Calculated properties

Ti2NbV2Fe (space group C2/m), -4.5% biaxial strain in the (100) plane
functional: HSE06
minimum optical phonon frequency ω_min at the Γ point (imaginary modes negative): 110.6 cm⁻¹